R3m InGaZnO4 with Ca substituted for 6.25% of the Zn atoms (7.7×10²⁰ cm⁻³), Ga and Zn ordered into separate layers, periodic impurities in the neutral charge state, lattice vectors from r2SCAN before doping, SOC off by LAK on r2SCAN geometries (remark: not checked against measurements) => doping-induced valence band edge shift (aligned at the host cores) -0.040 eV, unfolded spectral weight of the valence band maximum 93 %, projection of the VBM state onto Ca 0.3 %, CBM energy of the doped crystal relative to the pristine CBM, after alignment at the host cores 0.043 eV, spectral weight retained by the conduction band edge 98 %, calcium character of the conduction band edge 0.2 %